Task: estimate the GGA-PBEsol result for BeHgMgS$_{3}$ (P3m1).
Answer: second-order elastic constant C$_{13}$ 49.14 GPa, second-order elastic constant C$_{33}$ 144.9 GPa, second-order elastic constant C$_{44}$ 11.44 GPa, Poisson's ratio (Voigt–Reuss–Hill average) 0.376, v$_{L}$ (polycrystal) 4.449 km/s and v$_{t}$ (polycrystal) 1.986 km/s